Computed values

Crystal & System & Functional & Remark & O 1s core-level shift (CLS) from the mean O binding energy in the pristine film [eV] \\
\hline
amorphous InGaZnO4 of low density (5.53 g/cm³) & O atom (neighbours Ga at 1.82 Å (which has 4 O), In at 2.04 Å (5 O), In at 2.26 Å (4 O); 3.21 Å from the defect) at an O vacancy (charge 0; the missing O was bonded to 2 In and 1 Ga; nearest metals In at 1.9 Å, In at 2.0 Å, Ga at 2.9 Å, Zn at 3.9 Å and Zn at 4.0 Å) & r²SCAN ΔSCF & not checked against measurements; a learned potential made the glass & -0.61 \\